First-principles data

When Os replacing Ga in cubic gallium arsenide (charge 0, spin 1/2, about C3v symmetry, nucleus: As with 1 Os at 2.40 Å and 3 Ga at 2.46 Å, 2.4 Å from the atom with the most spin) is calculated with HSE06 (remark: sensitive to the k-mesh; the isotropic part lacks core polarization; in a test radical the isotropic part was over 25% off the all-electron value), the ⁷⁵As isotropic hyperfine coupling constant a_iso is 129 MHz and the axial component T of the As-75 hyperfine tensor (A∥ = a_iso + 2T) is 19.8 MHz.